formula; case; functional; remark; C_Q(¹⁷O) [MHz]
amorphous InGaZnO_x (In/Ga/Zn molar ratio 1/4/1); "O atom (bonded to 3 Ga; 3.34 Å from the defect) at an O vacancy holding one H (charge +1; as H on metal; the missing O was bonded to 1 In, 1 Ga and 1 Zn; nearest metals Ga at 1.9 Å, In at 2.2 Å, Zn at 2.2 Å, Ga at 3.4 Å and Ga at 3.6 Å)"; HSE06 on r²SCAN geometries; "such values missed their lab check; a learned potential made the glass"; 4.50